Computed values

According to r²SCAN, Mg on the Ni site at the (011) twin boundary in MnP-type NiSi (substituting on the most compressed Ni site, one solute atom per 0.66 nm²) (remark: not checked against measurements) has a segregation energy from a substitutional site in bulk NiSi (negative if bound) of 0.24 eV. At the RPBE level, As substituting for Si at the coincidence interface of Pnma NiSi(010) with Ta-terminated WC-type TaN(0001) (one solute atom per 1.42 nm², matched at 5:19 surface cells, rotated by 7.4°, TaN strained by 3.5% and -3%) (remark: not checked against measurements; an idealized interface, with no sites tried inside the TaN) shows a segregation energy from a substitutional site in bulk NiSi (negative if bound) (most stable site) of -0.26 eV. At the r2SCAN+rVV10 level, carbon substituted on an Si site at the coincidence interface of Pnma NiSi(010) with bilayer graphene (substituting for Si 3.5 Å from the interface plane, one solute atom per 1.13 nm², matched at 4:21 surface cells, rotated by 12.6°, graphene strained by 2.4% and 1%) (remark: not checked against measurements; an idealized interface, with no sites tried inside the graphene; a lower, rearranged form isn't counted) shows a segregation energy from a substitutional site in bulk NiSi (negative if bound) of -1.07 eV.